Calculated properties

[rev-vdW-DF2] H adatom on the Ir(111) surface with an initial I areal density of 2.9 nm⁻², 1.03 nm² of surface per periodic cell: shortest H-Ir distance (adsorbate H, surface Ir) = 1.60 Å